Computed values

We ran r²SCAN and r²SCAN+rVV10 on rhombohedral TlErSe₂ (space group R-3m, #166) and found that its highest polar longitudinal frequency is 201 cm-1.
When Na3Sr3GaAs4 (space group P63mc) is calculated with r²SCAN and r²SCAN+rVV10, the highest polar longitudinal frequency is 246 cm-1.
When zircon-type NbBO₄ is calculated with r²SCAN, the highest polar longitudinal frequency is 1143 cm-1.
When orthorhombic ZnPdPt₂O₆ (space group Cmmm, #65) is calculated with r²SCAN, the highest polar longitudinal frequency is 738 cm-1.